Calculated properties

[r2SCAN on HSE06 geometries] β-gallium sesquioxide, substitutional nitrogen impurity at the oxygen site next to a substitutional tin impurity at the gallium site, charge +1, spin 1/2, on the Ga site with 6 O at a mean 2.00 Å and the O site with 3 Ga at a mean 1.87 Å, about Cs symmetry, nucleus: Ga with 4 O at 1.82 to 1.89 Å, 3.46 Å from the atom with the most spin, mean of 2 alike: ⁶⁹Ga quadrupole coupling constant = 19.9 MHz, net unpaired spin inside the atomic Voronoi polyhedron = -0.001 electrons
[HSE06] wurtzite gallium mononitride, substitutional manganese impurity at the gallium site next to a substitutional zinc impurity at the gallium site, charge +1, spin 1, about Cs symmetry, nucleus: Ga with 4 N at 1.90 to 2.04 Å, 3.22 Å from the atom with the most spin, mean of 2 alike: ⁶⁹Ga quadrupole coupling constant = 28.3 MHz, quadrupolar asymmetry parameter ηQ = 0.46, net unpaired spin inside the atomic Voronoi polyhedron = 0.008 electrons, PAW-sphere s spin population of the atom = 0.003 electrons, Np↑ − Np↓ in the atom's PAW sphere = 0.006 electrons, atomic d spin population ρd (PAW sphere) = -0.001 electrons